First-principles data

one-shot HSE06 on r2SCAN+rVV10 orbitals and geometries gives a free-standing (001) film of 2 cation layers cut from tetragonal (P42/nmc) ZrO2 (indexed on a 3.6 × 3.6 × 5.2 Å cell, with 2 × (O replaced by 2 F) on each face per 26 Å² cell) (remark: not checked against measurements; the film left that phase as it relaxed, and what it became depends on the search) an excess energy per surface area (mean of both faces, relative to the crystal and free HF and H2O at 0 K) of -1.322 J/m², an energy relative to the bulk monoclinic (P21/c) phase and free HF and H2O at 0 K of -969.8 meV per cation and an energy change from the bare film (per O replaced by 2 F, taking up HF and giving off H2O, negative if favorable) of -2.003 eV.
r2SCAN+rVV10 gives a free-standing (011) film of 8 cation layers cut from polar orthorhombic (Pca21) HfO2 (polar axis c, with 3 H2O taken up on each face per 37 Å² cell) (remark: not checked against measurements; includes the effect of the field from its faces' net charge) an excess energy per surface area (mean of both faces, relative to the crystal and free H2O at 0 K) of 0.080 J/m² and an energy relative to the bulk monoclinic (P21/c) phase and free H2O at 0 K of 67.9 meV per cation.